First-principles data

Q: What does rev-vdW-DF2 give for an ultrathin sheet of CrOBr (chromium oxide bromide) (Pmmn, no. 59) (1L nanosheet)?
A: The CBM depth below vacuum is 4.91 eV.

Q: What does vdW-DF2 give for MoNi4 (I4/m)?
A: The DOS near EF (about ±0.2 eV) is 1.145 states/eV per atom.

Task: estimate the vdW-DF-cx result for a sheet of InTe (R3m) (2 layers).
Answer: hole effective mass mh* harmonically averaged over directions 1.349 m0

Q: What does DFT (LDA) give for the full-Heusler Ga₂IrLi (110) surface (film 6.4 angstroms in thickness)?
A: The DOS near EF (about ±0.2 eV) is 0.432 states/eV per atom.

Task: estimate the DFT (LDA) result for an ultrathin sheet of Fe₃InO₄Cl₄ (remark: not the ground state; doubtful).
Answer: DOS near EF (about ±0.4 eV) 0.728 states/eV per atom and spin polarisation near the Fermi level -33.58 %

Q: What does PBE+D3(BJ) give for a neutral native hydrogen interstitial in LiOH (anhydrous lithium hydroxide) (P4/nmm, no. 129) (48-site supercell, all Δμ = 0 relative to the elemental phases) (remark: doubtful: the cell isn't fully relaxed)?
A: The defect formation energy is 2.53 eV.

Q: What does DFT (PBEsol) give for cadmium on the bismuth site (site 2 of 2) in FeBi₂ScO₆ (R3, no. 146) (sublattice concentration 1/6)?
A: The lattice parameter a is 5.598 Å, the c-axis lattice parameter is 13.89 Å, the avg. dopant–NN distance (6 neighbors) is 2.383 Å and the per-atom volume change ΔV/V0 is -2.865 %.

Task: estimate the DFT (PBE) result for a (110) film of MgO (about 8 Å thick, with Cu for the outermost Mg).
Answer: DOS near EF (about ±0.2 eV) 0.483 states/eV per atom

Task: estimate the PBE+D3(BJ) result for chlorine on the bromine site in RuBr₃ (ruthenium tribromide) (P6₃/mcm, no. 193) (sublattice concentration 1/18).
Answer: substitutional energy -0.16 eV

Task: estimate the DFT (PBEsol) result for AlGa₂ScN₄ (P2/m, no. 10).
Answer: Debye temperature (elastic) 751.2 K

Q: What does HSE06@PBE give for BSb (F-43m)?
A: The theoretical Eg is 1.19 eV.

Task: estimate the DFT (PBE) result for carbon on the phosphorus site in GaP (gallium(III) phosphide) (P3m1, no. 156) (sublattice concentration 1/18).
Answer: lattice parameter a 3.845 Å, c-axis lattice parameter 6.335 Å, avg. dopant–NN distance (4 neighbors) 2.044 Å and per-atom volume change ΔV/V0 -2.770 %